Formula, Space group, Method, Magnetic moment per atom [μB per atom]
ZrGa6ZnCu16B8S32, "P-4, #81", r²SCANh, 0.00
LiCuAl2S4, Pc, r²SCAN, 0.00
AgKTeS3, "P21/c, #14", r²SCAN+rVV10, 0.00
Al4CoCs2Si2, "I4/mmm, #139", r²SCAN+rVV10, 0.00
TiMnLi2O4, "Imma, #74", r²SCAN+U, 0.00
W3Ag4CaO12, "P2/c, #13", r²SCAN, 0.00
WPtO4, "P42/m, #84", r²SCAN+U, 0.00
Tl23CdP12O42, "R3, #146", r²SCAN, 0.00